crystal & symmetry & system & theory & remark & net magnetization [μ_B/atom] \\
\hline
Au$_{3}$Fe$_{2}$Ir$_{4}$ & C2/m & - & HISS & - & 1.2 \\
MnSe & P63/mmc & spins parallel & r2SCAN & doubtful: it relaxed to a cell whose proportions differ from the given one's by over 8% & 2.5 \\
Ac$_{2}$FeNaSe$_{6}$ & Fm-3m & - & optB88-vdW & - & 0.3 \\
Al$_{5}$Gd$_{3}$O$_{12}$ & Ia-3d & - & r2SCAN & - & 1.1 \\
FeNi$_{8}$Pt$_{3}$ & P2/m & +3% biaxial strain parallel to (100) & PBEsol & - & 0.7 \\
Ba$_{2}$Mn$_{2}$O$_{5}$ & P4/mmm & - & PBEsol & not the ground state & 0.8 \\
Fe7InN2 & Fm-3m & -0.75% biaxial strain in the (001) plane & r2SCAN & - & 1.7 \\
Ti2Co3Sn2 & R3m & - & PBEsol & - & 0.1 \\
Co$_{2}$Ni$_{3}$Pt$_{2}$ & R-3m & uniaxial [1-100] strain of -3.6%, laterally clamped & r2SCAN & - & 0.9 \\
CoMgMnPt & P4$_{2}$/mmc & - & HSE12 & - & 1.4 \\
CoRh$_{4}$Si$_{2}$ & R-3m & ferromagnetic alignment & HSE12s & - & 0.4 \\
CaLa$_{2}$O$_{6}$Rh & R-3 & -0.75% biaxial strain parallel to (0001) & r2SCAN & - & 0.1 \\